Crystal & Symmetry & Theory & Energy of formation [eV per atom] \\
\hline
YZr2B6 & P6/mmm & DFT (r2SCAN) & -0.90 \\